DFT results

When Cs2LiCrF6 (P-3m1, No. 164) is calculated with SevenNet-l3i5 (machine-learned potential), the VRH shear modulus G is 6.89 GPa, the modulus of elasticity (Hill average) is 18.64 GPa, the C11 is 36.77 GPa, the C12 is 15.58 GPa, the C13 is 5.18 GPa and the C33 is 66.53 GPa.

We ran DFT (PBEsol) on AgIrS2 (P-3m1) and found that its VRH shear modulus G is 14.05 GPa, its modulus of elasticity (Hill average) is 40.56 GPa, its C11 is 188.8 GPa, its C12 is 93.17 GPa and its C13 is 93.13 GPa.